Task: estimate the DFT-PBEsol result for the (110) CrCs4Te4 surface (No. 121) (21.2 Å film).
Answer: calculated band gap 0.43 eV

Q: What does DFT-PBEsol give for CsNaMg2Sb2 (C2/m)?
A: The calculated band gap is 0.86 eV.

Task: estimate the DFT-HSE06 result for the (101) Gd2O2Te surface (No. 139) (3.7 Å film).
Answer: calculated band gap 2.36 eV

Task: estimate the sX-LDA result for RbNaS (P4/nmm).
Answer: calculated band gap 2.72 eV

Task: estimate the DFT-HSE06 result for the (110) Ag3PdLa4 surface (No. 123) (10.6 Å film).
Answer: calculated band gap 0.00 eV

Task: estimate the DFT-HSE06 result for post-perovskite CoNaF3.
Answer: calculated band gap 4.88 eV

Q: What does DFT-HSE06 give for Sc5Rh4Sn (P4/mmm)?
A: The calculated band gap is 0.00 eV.

Q: What does DFT-HSE06 give for the (010) surface of Tl2Cu2ZrS4 (C2/m) (7.4 Å film)?
A: The calculated band gap is 2.27 eV.

Q: What does vdW-DF-C09 give for the (11-20) InRh2Ba surface (No. 166) (4.6 Å film)?
A: The calculated band gap is 0.00 eV.

Q: What does OFR2 give for the (100) NiYP2 surface (No. 119) (9.4 Å film)?
A: The calculated band gap is 0.00 eV.

Q: What does GW (G₀W₀@r2SCAN) give for BiSb7O12 (No. 1)?
A: The calculated band gap is 3.24 eV.

Task: estimate the DFT-HSE06 result for NiSrAs2 (No. 63).
Answer: calculated band gap 0.00 eV

Task: estimate the DFT-HSE06 result for the (100) surface of Nb3Rh7 (C2/m) (20.6 Å film).
Answer: calculated band gap 0.00 eV

Task: estimate the r2SCAN+rVV10 result for ZnMnCr2F8 (No. 12) (remark: not the ground state).
Answer: calculated band gap 1.28 eV

Task: estimate the DFT-r2SCAN result for GaAuAg2F6 (No. 12).
Answer: calculated band gap 1.64 eV

Q: What does RS-DDH give for Cu2ScYO2TeSe (No. 44)?
A: The calculated band gap is 1.51 eV.